First-principles data

At the r2SCAN+rVV10 with HSE06 band edges level, Pna21 MgSiN2(010) on Pmc21 AlGaN2(100) [wurtzite (11-20)], fit 3 shows a valence band offset of MgSiN2 with respect to AlGaN2 of -0.473 eV and a conduction band offset of MgSiN2 with respect to AlGaN2 of 0.726 eV.